Computed values

1. MeCHO adsorbed on hydroxylated monoclinic HfO2(-111), with 2.3 terminal OH and 2.3 bridging OH per nm², 0.76 intact molecules per nm²: r2SCAN+rVV10 (remark: a bond of the surface opens) shortest bond from adsorbate O to surface Hf 2.02 Å, shortest bond from adsorbate C to surface O 1.47 Å, largest change in C-O bond length on adsorption 0.165 Å, largest change in C-C bond length on adsorption 0.020 Å, largest change in C-H bond length on adsorption -0.015 Å